First-principles data

compound; symmetry; functional; result
RbAgLaCl5; #15; r2SCAN+rVV10; "m*_DOS (electrons) 19 m_0; conduction band effective density of states N_c at room temperature 2.1e+21 per cm³; energy difference between the first and second conduction bands 0.00 eV; m_h* 7.4 m_0; hole DOS mass m_dh 5.2 m_0; VB effective density of states at room temperature 2.9e+20 per cm³"
PdS6I2; #2; r2SCAN+rVV10; "m*_DOS (electrons) 1.8 m_0; conduction band effective density of states N_c at room temperature 6e+19 per cm³; energy difference between the first and second conduction bands 1.20 eV; m_h* 1.3 m_0; hole DOS mass m_dh 3.8 m_0; VB effective density of states at room temperature 1.8e+20 per cm³"
Mo2O2(PO4)(P2O7); #2; r2SCAN+U; "m*_DOS (electrons) 20 m_0; conduction band effective density of states N_c at room temperature 2.2e+21 per cm³; energy offset of the next same-spin conduction band 0.24 eV; separation between E_c↑ and E_c↓ 0.02 eV; hole DOS mass m_dh 12 m_0; VB effective density of states at room temperature 1.1e+21 per cm³"
YAgO3; #57; r2SCAN; "m*_DOS (electrons) 7.7 m_0; conduction band effective density of states N_c at room temperature 5.4e+20 per cm³; energy difference between the first and second conduction bands 0.00 eV; m_h* 2.8 m_0; hole DOS mass m_dh 4.5 m_0; VB effective density of states at room temperature 2.4e+20 per cm³"
FeHP2O7; P21/c; r2SCAN+U; "m*_DOS (electrons) 20 m_0; conduction band effective density of states N_c at room temperature 2.3e+21 per cm³; energy offset of the next same-spin conduction band 0.00 eV; m_h* 5.5 m_0; hole DOS mass m_dh 4.5 m_0; VB effective density of states at room temperature 2.4e+20 per cm³"
CaCN2; P21/c; r2SCAN; "m*_DOS (electrons) 4.8 m_0; conduction band effective density of states N_c at room temperature 2.6e+20 per cm³; energy difference between the first and second conduction bands 0.00 eV; m_h* 4.5 m_0; hole DOS mass m_dh 7.9 m_0; VB effective density of states at room temperature 5.6e+20 per cm³"
BaBSe3; P21/c; r2SCAN+rVV10; "m*_DOS (electrons) 2.7 m_0; conduction band effective density of states N_c at room temperature 1.1e+20 per cm³; energy difference between the first and second conduction bands 0.00 eV; m_h* 1.3 m_0; hole DOS mass m_dh 1.9 m_0; VB effective density of states at room temperature 6.4e+19 per cm³"
Mg2VWO6; #14; r2SCAN+U; "m*_DOS (electrons) 3.4 m_0; conduction band effective density of states N_c at room temperature 1.5e+20 per cm³; energy offset of the next same-spin conduction band 0.31 eV; m_h* 3.3 m_0; hole DOS mass m_dh 7.1 m_0; VB effective density of states at room temperature 4.7e+20 per cm³"
LiY2CrO6; #14; r2SCAN+U; "m*_DOS (electrons) 5.5 m_0; conduction band effective density of states N_c at room temperature 3.3e+20 per cm³; energy offset of the next same-spin conduction band 0.00 eV; separation between E_c↑ and E_c↓ 0.97 eV; m_h* 3.8 m_0; hole DOS mass m_dh 4.6 m_0"
KCuPu2Cl8; #2; r2SCAN+rVV10; "m*_DOS (electrons) 8.9 m_0; conduction band effective density of states N_c at room temperature 6.6e+20 per cm³; energy offset of the next same-spin conduction band 0.00 eV; separation between E_c↑ and E_c↓ 1.64 eV; m_h* 26 m_0; hole DOS mass m_dh 9.7 m_0"
Fr5AgO2Se; #123; r2SCAN+rVV10; "m*_DOS (electrons) 0.43 m_0; conduction band effective density of states N_c at room temperature 7.2e+18 per cm³; energy difference between the first and second conduction bands 1.42 eV; m_h* 1.7 m_0; hole DOS mass m_dh 7.9 m_0; VB effective density of states at room temperature 5.5e+20 per cm³"
CuAlZrS4; #74; r2SCAN; "m*_DOS (electrons) 0.24 m_0; conduction band effective density of states N_c at room temperature 2.9e+18 per cm³; energy difference between the first and second conduction bands 0.48 eV; m_h* 0.70 m_0; hole DOS mass m_dh 0.97 m_0; VB effective density of states at room temperature 2.4e+19 per cm³"
Sr4CrRuO8; Cmmm; r2SCAN+U; "m*_DOS (electrons) 3.0 m_0; conduction band effective density of states N_c at room temperature 1.3e+20 per cm³; energy offset of the next same-spin conduction band 0.01 eV; separation between E_c↑ and E_c↓ 1.26 eV; m_h* 2.5 m_0; hole DOS mass m_dh 4.0 m_0"
barium stannate; #166; r2SCAN; "m*_DOS (electrons) 0.34 m_0; conduction band effective density of states N_c at room temperature 4.9e+18 per cm³; energy difference between the first and second conduction bands 2.16 eV; m_h* 2.3 m_0; hole DOS mass m_dh 5.9 m_0; VB effective density of states at room temperature 3.6e+20 per cm³"
CoMnCr2O6; R3; r2SCAN+U; "m*_DOS (electrons) 13 m_0; conduction band effective density of states N_c at room temperature 1.2e+21 per cm³; energy offset of the next same-spin conduction band 0.10 eV; separation between E_c↑ and E_c↓ 0.86 eV; m_h* 5.5 m_0; hole DOS mass m_dh 8.9 m_0"
Na3Fe5O9; #15; r2SCAN+U; "m*_DOS (electrons) 17 m_0; conduction band effective density of states N_c at room temperature 1.8e+21 per cm³; energy offset of the next same-spin conduction band 0.01 eV; m_h* 12 m_0; hole DOS mass m_dh 8.0 m_0; VB effective density of states at room temperature 5.7e+20 per cm³"